Simulation summary

crystal  system  functional  remark  adsorption energy relative to that on the clean surface (positive = destabilized) [eV]
CH3CHOH adsorbed on CO-precovered Mo(110) with 10.7 CO per nm²  in-plane cell area 1.12 nm²  r²SCAN+rVV10//rev-vdW-DF2  the same calculation in rev-vdW-DF2 missed its lab check on clean surfaces; includes a transfer of charge that depends on the cell, and is probably overstated; it binds differently on the clean surface  0.83
SiHCl3 adsorbed on Si-terminated CoSi2(111) precovered with 5.4 Co per nm²  1.12 nm² cell  RPBE//rev-vdW-DF2  the same calculation in rev-vdW-DF2 missed its lab check on clean surfaces; it may split as it lands; it binds differently on the clean surface  -0.05
COOH adsorbed on the (111) surface of Ir precovered with 2.5 Me-amd per nm²  1.61 nm² cell, Me-amd: N,N'-dimethylacetamidinate  RPBE//rev-vdW-DF2  the same calculation in rev-vdW-DF2 missed its lab check on clean surfaces; the clean surface's cell may differ in width  0.31
Ni(tmeda)Cl2 adsorbed on Ni/Si-terminated NiSi(111) precovered with 5.2 CH3 per nm²  1.54 nm² cell, tmeda: tetramethylethylenediamine  rev-vdW-DF2  this method missed its lab check on clean surfaces; it may split as it lands; it binds differently on the clean surface  1.60
RuCl2(CO)3 adsorbed on Ru(0001) precovered with 23.9 B per nm²  1.59 nm² cell  r²SCAN+rVV10//rev-vdW-DF2  the same calculation in rev-vdW-DF2 missed its lab check on clean surfaces; an adsorbed state may be short-lived; it may split as it lands; the search may have missed a lower arrangement of the layer; the clean surface's cell may differ in width  2.44
N2H4 adsorbate on Rh(211) with an existing adlayer of 1.7 C5H4Me per nm²  in-plane cell area 1.78 nm²  RPBE//rev-vdW-DF2  the same calculation in rev-vdW-DF2 missed its lab check on clean surfaces; the layer has a lower arrangement that the search missed; the clean surface's cell may differ in width  0.18